Calculated properties

Q: What does PBEsol ΔSCF on r2SCAN+rVV10 geometries give for a surface Mo atom (bonded to 10 Mo, and to F of the adsorbate; level with the adsorbate-free surface's top heavy atom; one of 5 alike) beside reacted SF4 (split into S (on Mo) and 4 × F (on Mo)) on uncovered (110) face of molybdenum (adsorption density 0.89 nm⁻²) (remark: its lab check passed, but had no case like this; other products may be lower)?
A: The E_B(Mo 3d5/2) (E_F = 0, calibrated to one experimental line) is 227.81 eV and the XPS chemical shift of Mo 3d5/2 from the substrate component is -0.09 eV.